Simulation summary

According to PET-OMat-S (machine-learned potential), W2CuNi (P4/mmm) has a bulk modulus of 225 GPa. At the PET-OMat-S (machine-learned potential) level, Cd2SiGePAs3 (P1) shows a bulk modulus of 57 GPa. At the rVV10+SOC level, HfBa2S2Se2 (I4/mmm) shows a bulk modulus of 56 GPa. According to PBEsol, GaCuGe (F-43m) has a bulk modulus of 94 GPa. According to PBEsol, WYO4 (Cmmm) has a bulk modulus of 193 GPa. At the SevenNet-0 (machine-learned potential) level, GaNaSeTe (I2_12_12_1) shows a bulk modulus of 19 GPa. According to PBEsol, Al2PtLi (Fm-3m) has a bulk modulus of 134 GPa. At the PBEsol level, Sc2MgO4 (R3m) shows a bulk modulus of 156 GPa. According to LDA, PdKCsH2 (I4mm) has a bulk modulus of 19 GPa. According to PBEsol, ordered Hf1.5Ti0.5Rh (P4/mmm) has a bulk modulus of 159 GPa. According to PET-OMAD-S (machine-learned potential), TiHf3B4 (Pmm2) has a bulk modulus of 175 GPa. According to PBEsol, LaNi2Ag3 (P6/mmm) has a bulk modulus of 116 GPa. According to PBEsol, ordered Ta0.5Nb0.5V2 (F-43m) has a bulk modulus of 206 GPa. According to PBEsol, TiGeSi2O8 (Immm) has a bulk modulus of 258 GPa. According to PBEsol, AuK2Br4 (P4/mmm) has a bulk modulus of 13 GPa. At the HSE06 level, RuLa2Ca (R-3m) shows a bulk modulus of 25 GPa. At the PET-OMat-S (machine-learned potential) level, GaBP2 (P-4m2) shows a bulk modulus of 110 GPa. At the PET-OMat-S (machine-learned potential) level, In4ZnP4S (R3m) shows a bulk modulus of 58 GPa. At the MACE-MPA-0 (machine-learned potential) level, Cd4Zn2MgO7 (Imm2) shows a bulk modulus of 103 GPa. At the PBEsol level, Cs2CaMgBi2 (P-4m2) shows a bulk modulus of 17 GPa. According to MACE-MPA-0 (machine-learned potential), ordered BaFeRhAs1.5P0.5 (C2) has a bulk modulus of 68 GPa. At the PBEsol level, AgMoHf2 (P4/mmm) shows a bulk modulus of 142 GPa. At the PBEsol level, CsLuO2 (R-3m) shows a bulk modulus of 92 GPa. According to PBEsol, As2Te2Se (Immm) has a bulk modulus of 50 GPa. According to SevenNet-0 (machine-learned potential), PdIr2Ti3 (P4/mmm) has a bulk modulus of 183 GPa. According to PBEsol, SnPdSb2 (Cmmm) has a bulk modulus of 73 GPa. At the PBEsol level, Ir3Ti2Ca (P4/mmm) shows a bulk modulus of 158 GPa. At the HSE06 level, ordered InAs0.75P0.25 (Pm-3m) shows a bulk modulus of 76 GPa. According to PBEsol, ZnNiBaF6 (P312) has a bulk modulus of 69 GPa. At the PET-OMAD-S (machine-learned potential) level, HgGaS2 (I4/mcm) shows a bulk modulus of 42 GPa. According to MACE-MPA-0 (machine-learned potential), Sc2Sr3O5Te (P4/mmm) has a bulk modulus of 83 GPa. At the HSE06 level, LiBiCl6 (P312) shows a bulk modulus of 13 GPa.